First-principles data

NiPdSi (P4/nmm) was studied in SevenNet-0 (machine-learned potential), where its V/N equals 13.0 Å³/atom.